{"formula": "trigonal CdHgZn2S4", "sg": "P3m1", "case": "(11-20) surface, film thickness 5.9 Å", "xc": "DFT-PBE", "electron affinity [eV]": 3.94}
{"formula": "trigonal MoSeTe", "sg": "P-3m1", "case": "sheet, 4-layer", "xc": "PBE0@PBE", "electron affinity [eV]": 3.16}
{"formula": "trigonal Al3PAs2", "sg": "P3m1", "case": "(11-20) surface, film thickness 8.0 Å", "xc": "PBE0@PBE", "electron affinity [eV]": 3.71}
{"formula": "monoclinic Al6As3SbP2", "sg": "Cm", "case": "(010) surface, film thickness 18.1 Å", "xc": "DFT-PBEsol", "electron affinity [eV]": 4.52}